With DFT-HSE06, we obtain for Cu3P (Pm-3m) a theoretical band gap of 1.44 eV.
With DFT-HSE06, we obtain for Cu3K2RbAs2 (R-3m) a lattice constant a of 5.888 Å, a lattice constant c of 20.75 Å, a density of 4.031 g/cm³ and a mean distance to the nearest neighbour of 2.792 Å.
With DFT-PBEsol, we obtain for YMnRh2 (P4/mmm) an elastic constant C12 of 91.88 GPa, an elastic constant C13 of 128.5 GPa, an elastic constant C33 of 182.8 GPa, an elastic constant C44 of 72.81 GPa, a largest spin moment on one atom of 3.800 μB and a magnetocrystalline anisotropy (positive for an easy axis) of -0.062 meV/atom.
Calculations on RhCdH6 (R-3) with vdW-DF-C09 yield a theoretical band gap of 0.00 eV.
With PBEsol+DMFT, we obtain for Mn2Ag2NiO6 (R3) (at 2 GPa) a largest lasting moment of a d shell in the paramagnet of 2.940 μB and a largest instantaneous moment of a d shell of 3.124 μB.
With DFT (LDA), we obtain for CFN (Imm2) (at 2 GPa) a volume of 12.5 Å³/atom.
Calculations on Mo9TiTa2 (Immm) with HSEsol yield a density of states within about 0.4 eV of the Fermi level of 0.427 states/eV per atom.
Calculations on ULi4O5 (I4/m) (+0.75% biaxial strain in the (001) plane) with DD-r²SCANH yield a theoretical smallest direct gap of 5.087 eV.